Computed values

Y3ScB8 in P6/mmm
functional: LDA
remark: doubtful: it includes the strain energy of another functional's geometry
energy of mixing from ScB2 and YB2 in the P6/mmm structure: 21.07 meV/atom